DFT results

CrGeV₆ in Pm-3, no. 200, neutral interstitial hydrogen atom, 32-atom cell, from the pure elements | TPSS (remark: doubtful: it includes the strain energy of another functional's geometry) | defect formation enthalpy ΔHf: -0.18 eV
OSc₆Sn₂ in P-3m1, no. 164, neutral scandium-on-tin antisite, 27-atom cell, from the pure elements | r2SCAN-L (remark: doubtful: it includes the strain energy of another functional's geometry) | defect formation enthalpy ΔHf: 1.99 eV
Sn2Ge5 in P1, neutral Ge-on-Sn antisite (site 2 of 4), 28-atom cell, Sn-rich | r2SCAN+SOC (remark: doubtful: it includes the strain energy of another functional's geometry) | defect formation enthalpy ΔHf: -0.10 eV
NiPt₃Si₄Zr₂ in P-4m2, no. 115, neutral vacancy on the silicon sublattice (site 2 of 3), 40-atom cell, from the pure elements | r²SCAN | defect formation enthalpy ΔHf: 1.77 eV
YSc2GaN in P4/mmm, neutral Y-on-Sc antisite, 30-atom cell, from the pure elements | rMS-RPBEl (remark: doubtful: it includes the strain energy of another functional's geometry) | defect formation enthalpy ΔHf: 0.43 eV
CdHgZn2Se4 in P1, neutral Hg vacancy, 32-atom cell, from the pure elements | rMS-RPBEl (remark: doubtful: it includes the strain energy of another functional's geometry) | defect formation enthalpy ΔHf: 1.84 eV
Ba3InSe4Cl in I4/mcm, neutral Ba vacancy (9-fold site), 36-atom cell, from the pure elements | PBEsol+D3 (remark: doubtful: it includes the strain energy of another functional's geometry) | defect formation enthalpy ΔHf: 6.73 eV
InGaAl4Sb6 in Pm, neutral Ga-on-Sb antisite (site 4 of 6), 48-atom cell, from the pure elements | HSE (remark: doubtful: it includes the strain energy of another functional's geometry) | defect formation enthalpy ΔHf: 2.42 eV
AgAu₂Te₄ in C2/c, no. 15, neutral gold-on-silver antisite, 28-atom cell, from the pure elements | r²SCAN | defect formation enthalpy ΔHf: -0.06 eV
InN₇Sc₄Y₂ in Imm2, no. 44, neutral indium-on-yttrium antisite (site 2 of 2), 28-atom cell, from the pure elements | r²SCAN | defect formation enthalpy ΔHf: 3.90 eV
CCrFe₂Ga in P4/mmm, no. 123, neutral vacancy on the carbon sublattice, 30-atom cell, from the pure elements | r2SCAN+rVV10 | defect formation enthalpy ΔHf: 0.06 eV
Cu₂Ge₄HfTi in P4mm, no. 99, neutral vacancy on the hafnium sublattice, 32-atom cell, from the pure elements | HSE (remark: doubtful: it includes the strain energy of another functional's geometry) | defect formation enthalpy ΔHf: 3.77 eV
CGeSi₃ in Cm, no. 8, neutral vacancy on the carbon sublattice (next to 1 Ge and 3 Si), 40-atom cell, from the pure elements | DFT-LDA (remark: doubtful: it includes the strain energy of another functional's geometry) | defect formation enthalpy ΔHf: -1.25 eV
GePtTe in P2₁3, no. 198, neutral vacancy on the tellurium sublattice, 24-atom cell, from the pure elements | HSE (remark: doubtful: it includes the strain energy of another functional's geometry) | defect formation enthalpy ΔHf: 2.54 eV
AsSSi, neutral vacancy on the silicon sublattice in a sheet, 36-atom cell, from the pure elements | MACE-MPA-0 (machine-learned potential) | defect formation enthalpy ΔHf: 2.17 eV
AlAuCaSr in Amm2, no. 38, neutral aluminum-on-strontium antisite, 24-atom cell, from the pure elements | HSE (remark: doubtful: it includes the strain energy of another functional's geometry) | defect formation enthalpy ΔHf: 0.53 eV
willemite-II trisilicon tetranitride, neutral vacancy on the nitrogen sublattice, 28-atom cell, N-rich | r²SCAN (remark: doubtful) | defect formation enthalpy ΔHf: 5.98 eV
CFeGaMn₂ in P4/mmm, no. 123, neutral vacancy on the iron sublattice, 30-atom cell, from the pure elements | GGA-PBEsol | defect formation enthalpy ΔHf: 1.36 eV
S₂SeZn₃ in I-4m2, no. 119, neutral sulfur-on-selenium antisite, 30-atom cell, from the pure elements | r2SCAN+D3(BJ)-ATM | defect formation enthalpy ΔHf: -0.42 eV
MnNa₂NiO₄ in P2/m, no. 10, neutral vacancy on the manganese sublattice, 32-atom cell, from the pure elements | GGA-PBEsol | defect formation enthalpy ΔHf: 4.02 eV
caesium tetrachloroferrate(III) in Pnma, no. 62, neutral interstitial lithium atom, 24-atom cell, from the pure elements | WC (remark: doubtful: it includes the strain energy of another functional's geometry) | defect formation enthalpy ΔHf: -2.28 eV
Au₃Ba₂Si in Pmm2, no. 25, neutral interstitial oxygen atom, 24-atom cell, from the pure elements | DFT-LDA (remark: doubtful: it includes the strain energy of another functional's geometry) | defect formation enthalpy ΔHf: -4.64 eV
F₆FeZr in Fm-3m, no. 225, neutral vacancy on the zirconium sublattice, 32-atom cell, from the pure elements | DFT-LDA (remark: doubtful: it includes the strain energy of another functional's geometry) | defect formation enthalpy ΔHf: 11.75 eV
C₂Ge₂Si₃Sn in P3m1, no. 156, neutral vacancy on the silicon sublattice (site 6 of 6), 48-atom cell, from the pure elements | DFT-LDA (remark: doubtful: it includes the strain energy of another functional's geometry) | defect formation enthalpy ΔHf: 1.71 eV